DFT results

amorphous Al2O3 with 7.2 OH per nm², F atom (bonded to Al of the surface) of reacted F2 (split into 2 × F (on Al)), coverage 0.90 per nm² by r2SCAN+rVV10 (remark: one small patch, and a learned potential made the glass; the surface is metastable, as it has a lower form; other products may be lower) => bond length F-Al (to the surface) 1.66 Å, height above the adsorbate-free surface's top heavy atom 0.6 Å